Computed values

| Crystal | System | Functional | Remark | Quadrupole coupling eQVzz/h of ²⁷Al [MHz] | Net spin on the atom (in its Voronoi cell) [electrons] |
|---|---|---|---|---|---|
| α-Al$_2$O$_3$ | oxygen-site selenium, charge +1, spin 1/2, about C2 symmetry, nucleus: Al with 6 O at 1.85 to 2.04 Å, 4.74 Å from the atom with the most spin, mean of 2 alike | DD-PBE0 on HSE06 geometries | this charge is never the stable one | 3.18 | 0.004 |
| w-AlN | complex formed by aluminum-site titanium and aluminum-site gallium, charge 0, spin 1/2, about C1 symmetry, nucleus: Al with 4 N at 1.87 to 1.90 Å, 3.15 Å from the atom with the most spin | DD-PBE0 on HSE06 geometries | - | 1.80 | 0.004 |